Calculated properties

## bismuth bromide, sheet
DFT (LDA) results
ionization energy: 7.61 eV

## ordered SnS₀.₅Se₀.₅ in #166, (112̄0) surface, 4.1 Å thick film
DFT-HSE06 results
ionization energy: 5.23 eV

## AlTaO4, (001) film, about 10 Å thick, with Se for the outermost O
optB88-vdW results
ionization energy: 6.22 eV

## boron nitride in #42, sheet, 2L
DFT-HSE06 results
ionization energy: 6.56 eV

## tetragonal germanium dioxide, (100) surface, 4.4 Å thick film
HSE06@PBE results
ionization energy: 9.98 eV

## GeCr₂SiTe₆ in #146, sheet, 1-layer-thick film
HSEsol results
ionization energy: 5.29 eV

## gamma-tellurium dioxide, (010) surface, 10.2 Å thick film
WC results
ionization energy: 5.83 eV

## orthorhombic zinc silicon nitride in #33, (100) surface, 7.9 Å thick film
AM05 results
ionization energy: 5.53 eV

## SnSi3 in Pmma, (100) surface, 5.9 Å film, hydrogen-capped
DFT-PBEsol results
ionization energy: 4.76 eV

## Ga2AlAs3 in Imm2, (100) surface, 4.0 Å film
DFT-PBE results
ionization energy: 5.41 eV

## ordered Hf₀.₅Ti₀.₅O₂ in #18, (010) surface, 10.1 Å thick film
DFT (LDA) results
ionization energy: 7.09 eV

## CdHgZnTe3, (010) film, about 9 Å thick ({100} on the underlying tetragonal axes)
DFT-PBE results
ionization energy: 5.12 eV